{"compound": "SnSi3", "space_group": "P3m1", "method": "DFT-PBEsol", "compression modulus [GPa]": 74}
{"compound": "copper monobromide", "space_group": "P6₃mc", "method": "DFT-PBEsol", "compression modulus [GPa]": 54, "measured": "CuBr (zincblende, F-43m): bulk modulus 39 GPa"}
{"compound": "ScAl₂N₃", "space_group": "P3m1", "method": "DFT-PBEsol", "compression modulus [GPa]": 176}
{"compound": "rock-salt calcium monosulfide", "space_group": "Fm-3m", "system": "at 2 GPa", "method": "DFT-PBE", "compression modulus [GPa]": 65, "measured": "CaS (Fm-3m) at ambient pressure: bulk modulus 64 GPa"}
{"compound": "elemental potassium", "space_group": "Fm-3m", "method": "AM05", "compression modulus [GPa]": 3, "measured": "K (bcc, Im-3m): bulk modulus 3.2 GPa (298 K)"}
{"compound": "HfNb₂CN₂", "space_group": "P-3m1", "method": "PET-OMat-S (machine-learned potential)", "compression modulus [GPa]": 233}
{"compound": "BaMgS₂", "space_group": "P4/mmm", "method": "DFT-PBEsol", "compression modulus [GPa]": 54}
{"compound": "In3GaN4", "space_group": "P-4m2", "method": "DFT-PBEsol", "compression modulus [GPa]": 145}
{"compound": "elemental barium-I", "system": "at 1.5 GPa", "method": "DFT (LDA)", "compression modulus [GPa]": 13, "measured": "Ba (bcc, Im-3m) at ambient pressure: bulk modulus 9.76 GPa (293 K)"}
{"compound": "fcc platinum", "method": "DFT-PBEsol", "compression modulus [GPa]": 290, "measured": "bulk modulus 278.3 GPa (fcc)"}
{"compound": "copper", "space_group": "Fm-3m", "method": "DFT (LDA)", "compression modulus [GPa]": 184, "measured": "bulk modulus 137.8 GPa"}
{"compound": "MoSiC₂", "space_group": "P6₃mc", "method": "PET-OMAD-S (machine-learned potential)", "compression modulus [GPa]": 211}